Crystal, Case, Functional, Remark, Quadrupole coupling C_Q of ¹⁷O [MHz], Field-gradient asymmetry η
amorphous InGaZnO4, "O atom (bonded to 2 In, 1 Ga and 1 Zn at 1.86 to 2.40 Å), defect-free, quenched sample 5", r²SCAN, "such values missed their lab check; a learned potential made the glass; the sign means little, as η is near 1", -1.85, 0.93